{"compound": "Mg located at the Σ5 (001) twist grain boundary of bcc Mo", "system": "substituting for Mo 1.7 Å from the boundary plane, one solute atom per 0.99 nm²", "method": "r²SCAN", "remark": "this method missed its lab check", "segregation energy from a substitutional site in bulk Mo (negative if bound) [eV]": -0.22}